Calculated properties

Mg8Bi [I4/mmm], (100) surface, 9.7 Å film | HSE06 | density of states within about 0.2 eV of the Fermi level: 0.381 states/eV per atom